At the DFT (r2SCAN) level, LaPuZn2As2O2 in No. 99 shows a Pu spin moment magnitude (with SOC) of 4.17 Bohr magnetons and a net μ_spin (SOC) of 4.83 μB per formula unit.